Computed values

wurtzite ZnS, started as wurtzite; PBE (remark: doubtful: it includes the strain energy of another functional's geometry); ΔE relative to P63mc (form 1) 1.26 meV/atom
zinc blende SiC; LDA (remark: doubtful: it includes the strain energy of another functional's geometry); ΔE relative to P63mc (form 1) 1.12 meV/atom